Calculated properties

Task: estimate the r2SCANh result for frohbergite (FeTe2).
Answer: ΔHf 0.01 eV per atom
As measured, it has a formation enthalpy of -17.3 kcal/mol, or -0.25 eV/atom (ε, 298 K).

Task: estimate the DFT (PBE) result for C14 HfAl2 [P63/mmc].
Answer: ΔHf -0.44 eV per atom

Task: estimate the vdW-DF3-opt2 result for FeSi-type OsSi [P213].
Answer: ΔHf -0.33 eV per atom
Experimentally, OsSi (P213) has a formation enthalpy of -65.2 kJ/mol (298 K).

Q: What does DFT (PBEsol) give for ErPdSb [F-43m]?
A: The ΔHf is -1.15 eV per atom.

Task: estimate the revTPSS result for CeRh3 [Pm-3m].
Answer: ΔHf -0.58 eV per atom

Q: What does r2SCANh give for PtZr [Cmcm, no. 63]?
A: The ΔHf is -1.27 eV per atom.
Experiment gives it a formation enthalpy of -190 kJ/mol.

Q: What does rVV10 give for Cd2SiO4 [Fddd]?
A: The ΔHf is -1.97 eV per atom.

Task: estimate the HSE06 hybrid DFT result for CsLaO12P4 [P21, no. 4].
Answer: ΔHf -2.60 eV per atom

Q: What does HSE06+D3 give for rock-salt FLi?
A: The ΔHf is -3.16 eV per atom.
Experimentally, it has a formation enthalpy of -616 kJ/mol, or -3.192 eV/atom (298 K).

Q: What does DFT-LDA give for CeCoIn5 [P4/mmm]?
A: The ΔHf is -0.30 eV per atom.

Q: What does HSE06, corrected for spin-orbit coupling give for orthorhombic K3S4Sb?
A: The ΔHf is -0.98 eV per atom.

Task: estimate the r2SCAN meta-GGA result for CrF2 [P21/c, no. 14].
Answer: ΔHf -2.70 eV per atom
In experiments on CrF2 (P21/c), the formation enthalpy is -778 kJ/mol (298 K).

Q: What does BEEF-vdW give for ClNa3O4W [P4/nmm, no. 129]?
A: The ΔHf is -2.18 eV per atom.

Q: What does HSE06, corrected for spin-orbit coupling give for Pb2Pd [I4/mcm, no. 140]?
A: The ΔHf is -0.26 eV per atom.

Task: estimate the r2SCANh result for H2O7Ti3 [C2/m, no. 12].
Answer: ΔHf -2.71 eV per atom

Q: What does HSE06+D3 give for Bi4Ge3O12 [I-43d]?
A: The ΔHf is -1.51 eV per atom.

Q: What does RPBE give for B20 ReSi?
A: The ΔHf is -0.26 eV per atom.
Experimentally, ReSi (P213) has a formation enthalpy of -52.7 kJ/mol (cubic, 298 K, uncertainty 20.9 kJ/mol).

Task: estimate the vdW-DF2 result for chalcopyrite AgFeSe2.
Answer: ΔHf -0.26 eV per atom

Task: estimate the r2SCAN meta-GGA result for H9K2Re [P-62m, no. 189].
Answer: ΔHf -0.33 eV per atom

Q: What does vdW-DF2 give for CdI2-type Se2Sn?
A: The ΔHf is -0.25 eV per atom.
In the lab, Se2Sn (P-3m1) shows a formation enthalpy of -125 kJ/mol, or -0.432 eV/atom (298 K).

Task: estimate the MS2 result for CuDyGe [P63mc, no. 186].
Answer: ΔHf -0.72 eV per atom

Task: estimate the DFT (PBEsol) result for forsterite (Mg2O4Si) [Pnma, no. 62].
Answer: ΔHf -2.89 eV per atom
Experimentally, it has a formation enthalpy of -2175.7 kJ/mol (forsterite, 298 K).

Task: estimate the revTPSS result for diaspore (AlO(OH)) [Pnma].
Answer: ΔHf -2.28 eV per atom
When it is measured, the formation enthalpy is -2000 kJ/mol for Al2O3(H2O) (diaspore, 298 K).

Q: What does DFT (PBE) give for InF3 [R-3c]?
A: The ΔHf is -2.50 eV per atom.
Measurements on it find a formation enthalpy of -1189.9 kJ/mol (298 K).

Q: What does HSE06 hybrid DFT give for BaIn2La2S7 [Pbam, no. 55]?
A: The ΔHf is -1.74 eV per atom.

Q: What does rVV10 give for Laves phase CsBi2 [Fd-3m]?
A: The ΔHf is -0.40 eV per atom.

Task: estimate the HSEsol result for marcasite-type OsP2 [Pnnm].
Answer: ΔHf -0.73 eV per atom
Measurements on it find a formation enthalpy of -33 kcal/mol (298 K).

Q: What does BEEF-vdW give for B2 TiNi [Pm-3m]?
A: The ΔHf is -0.35 eV per atom.
Experiment gives it a formation enthalpy of -15.9 kcal/mol (CsCl type, 298 K).

Task: estimate the OFR2 result for AlC3Ta4 MAX phase.
Answer: ΔHf -0.57 eV per atom

Task: estimate the r2SCAN0 result for B4Ce [P4/mbm, no. 127].
Answer: ΔHf -0.67 eV per atom

Q: What does r2SCAN0 give for Tl2TeBr6 [P4/mnc]?
A: The ΔHf is -0.71 eV per atom.

Task: estimate the DFT (PBEsol) result for rock-salt NSc [Fm-3m, no. 225].
Answer: ΔHf -2.07 eV per atom
As measured, it has a formation enthalpy of -75 kcal/mol (298 K).